monoclinic ISbTe in C2/m by r2SCAN+rVV10 -> E_coh 2.51 eV atom⁻¹
tetragonal Cl2CuO2Sr2 in I4/mmm by r2SCAN+rVV10 -> E_coh 4.79 eV atom⁻¹
alpha-B4Na2O7 by r²SCAN -> E_coh 6.10 eV atom⁻¹
monoclinic NaO4V2 in C2/c by r²SCAN -> E_coh 5.63 eV atom⁻¹
monoclinic F5Nb in C2/m by r²SCAN -> E_coh 5.12 eV atom⁻¹
cubic GaS8V4 in F-43m by r2SCAN+rVV10 -> E_coh 4.80 eV atom⁻¹
La3LuSe6 in Pnnm by r²SCAN -> E_coh 5.43 eV atom⁻¹
ureyite (CrNaO6Si2) by r2SCAN+rVV10 -> E_coh 5.98 eV atom⁻¹
cotunnite-type PbBr2 in Pnma by r2SCAN+rVV10 -> E_coh 3.08 eV atom⁻¹; vs experimental value: cohesive energy = 2.4 eV per atom
cubic Lu2O3 by r²SCAN -> E_coh 7.24 eV atom⁻¹
monoclinic NiO4W in P2/c by r²SCAN -> E_coh 5.99 eV atom⁻¹
gurimite (Ba3O8V2) by r²SCAN -> E_coh 6.07 eV atom⁻¹